gaseous ScCp2(SiH3)⁺ (doublet, rearranged, cation of: bis(cyclopentadienyl)(silyl)scandium) was studied in ωB97X-D3(BJ), where its net Hirshfeld charge on the Sc atom equals 0.45 e and its Hirshfeld ρ<sub>s</sub>(Sc) equals 0.18.